r2SCAN+rVV10 gives a C atom (in C3H8HfN; bonded to 3 H and N) of the adsorbed product of the step O-H* + (O)2Hf(NEtMe)2* → (O)3Hf(NEtMe)* + HNEtMe (earlier: Hf(NEtMe)4 binds at O-H and loses NEtMe as HNEtMe, then the grafted group loses NEtMe as HNEtMe to another O-H) on hydroxylated monoclinic HfO2(-111) surface (2.3 terminal OH/nm², 2.3 bridging OH/nm²) (adsorbed at an areal density of 0.76/nm²) (remark: the product may have lower forms) a smallest bonded C–H distance of 1.09 Å, a d_max(C–H) of 1.10 Å, a r(C-N) of 1.45 Å and a height h above the top non-H atom of the adsorbate-free slab of 3.5 Å.